First-principles data

formula & space group & method & result \\
\hline
Li2Sr2Al(PO4)3 & P21/c & r2SCAN & electron band mass 0.56 m₀ \\
Sc2Zr4N3S3 & C2/c & r2SCAN & Sc 3d PDOS at E_F (states/eV/Sc atom) 0.55; Zr 4d PDOS at E_F (states/eV/Zr atom) 0.70; N 2p PDOS at E_F (states/eV/N atom) 0.059; S 3p PDOS at E_F (states/eV/S atom) 0.050 \\
Ag2ZnSiS4 & Pc & r2SCAN shifted to the HSE06 gap & refractive index n along [010] at λ = 589 nm 2.45; refractive index n for 589 nm light polarised almost normal to the a–b plane 2.48; index of refraction at 589 nm along a principal axis tilted 3° from a 2.50 \\
monoclinic YNiCu11 & C2/m, No. 12 & r2SCAN & d_NN(Cu–Cu) 2.39 Å; minimum Ni–Cu interatomic distance 2.39 Å; minimum Y–Cu interatomic distance 2.96 Å \\
hexagonal YPd3Zn2 & P6/mmm, No. 191 & r2SCAN & σ_abs/V for a small spherical nanoparticle in water at λ = 400–700 nm 22 μm²/μm³; σ_abs/V for a small spherical nanoparticle in water at λ = 700–1350 nm 4.2 μm²/μm³ \\
monoclinic C14H10CoN8O2 & C2/m, No. 12 & r2SCAN+rVV10 & net magnetization 0.0 Bohr magnetons per atom \\
orthorhombic AuTeO4 & Cmmm, No. 65 & r2SCAN+rVV10 & CIELAB lightness L* 49; a* (CIELAB colour) 8; CIELAB b* 5; CIELAB chroma C* 10 \\
orthorhombic Ti2Zn5Sn & Pbam, No. 55 & r2SCAN & CIELAB lightness L* 75; a* (CIELAB colour) -1; CIELAB b* 9; CIELAB chroma C* 9 \\
tetragonal La5Ni2Sb & I4/mcm, No. 140 & r2SCAN & ⟨q_Bader⟩(La) 1.00 e; ⟨q_Bader⟩(Ni) -1.59 e; ⟨q_Bader⟩(Sb) -1.82 e \\
cesium sodium gadolinium chloride double perovskite & - & r2SCAN+rVV10 & N_v at 300 K 6.5e+20 cm^-3; energy separation to the next valence band of the same spin 0.00 eV; ΔE to VB top of opposite spin 0.00 eV \\
triclinic C15H18N2 & P-1, No. 2 & r2SCAN+rVV10 & hole mass m_h at 16 degrees from [01−1] 2.5 m₀; hole effective mass m_h* at 17° from the (100) normal 8.2 m₀; hole mass m_h at 15 degrees from [011] 16 m₀ \\
rhombohedral Ti3V2W(PO4)6 & R3, No. 146 & r2SCAN+U & mean atomic volume 12 Å^3/atom \\